First-principles data

LDA gives MnHgSeTe (P3m1) (remark: not the ground state) a magnetic moment per atom of 1.23 Bohr magnetons per atom.
HISS gives PdNiGe (P4/nmm) (remark: without LO-TO splitting) a highest phonon wavenumber at q = 0 (without LO–TO splitting) of 308 1/cm.
r²SCAN gives WMo (P21/m) a D(E) averaged from about 0.2 eV below to about 0.2 eV above E_F of 0.480 states/eV per atom, a mean Fermi velocity ⟨v_F⟩ of 7.784 10⁵ m/s, a Drude plasma energy ħω_p averaged over directions of 7.907 eV, a product of resistivity and electron mean free path, averaged over directions of 7.345 10⁻¹⁶ Ω m² and an energy relative to the Cmmm phase of 1.18 meV atom⁻¹.
SevenNet-l3i5 (machine-learned potential) predicts that ZrRuAg2 (I4/mmm) has a V/N of 17.8 A^3/atom.